DFT results

hydroxylated (101) face of α-cristobalite SiO2 with 4.9 OH nm⁻² present as single silanols, band of the bend of CH bonded to two C and Hf (mixed with the C-C stretch of CH bonded to two C and Hf; skeletal bend at Hf bonded to six C and two O; the 4th highest in wavenumber of 7 such; one mode per cell) at the reacting site after the step O-H* + Hf(MeCp)2Me(OMe) → O-Hf(MeCp)Me(OMe)* + MeCpH, cell area 1.6 nm² / PBEsol (remark: not checked against measurements; the product may have lower forms; rough, from few k-points) / infrared intensity (per cell, summed over both in-plane directions) 0.1 km/mol